Simulation summary

[r2SCAN] ThAl2 (Fd-3m, No. 227): net magnetic moment μ = 0.00 μ_B/atom
[r²SCAN+rVV10] SrTeO4 (Pbcn, No. 60): net magnetic moment μ = 0.00 μ_B/atom
[r²SCAN+rVV10] Cs2Cu2ZrS4 (C222): net magnetic moment μ = 0.00 μ_B/atom
[r²SCAN+rVV10] Dy2CF2 (P-3m1, No. 164) (remark: 4f moments left out): net magnetic moment μ = 0.00 μ_B/atom